DFT results

Calculations on a single Si vacancy in the near-interface region of Si$_{4}$O$_{5}$N$_{2}$ on (001)-oriented Si (depth in Si = 3.4 Å, relative to interface 1) with HSE06 (remark: one site in one model; a nearby site is lower; a lower state of another sort isn't counted; a broken-symmetry spin state; this method missed its lab check) yield a thermodynamic transition level ε(+1/0) relative to the Si valence band maximum of 0.08 eV and a thermodynamic transition level ε(0/-1) relative to the Si valence band maximum of 0.73 eV.